DFT results

SnPb2ZnSeTe3 (Pm, no. 6) by r2SCAN meta-GGA => mean distance from Pb to its 2 nearest neighbours 2.954 Å, mean distance from Sn to its 2 nearest neighbours 2.909 Å